Simulation summary

| Compound | System | Functional | Remark | Manganese-55 quadrupolar coupling constant [MHz] |
|---|---|---|---|---|
| gallium nitride (GaN) | manganese–phosphorus complex (Mn_Ga–P_N), charge +1, spin 3/2, about Cs symmetry, nucleus: Mn with 3 N at 1.88 to 1.89 Å and 1 P at 2.21 Å, part of the defect and with the most spin | r2SCAN on HSE06 geometries | not checked against measurements | -77.3 |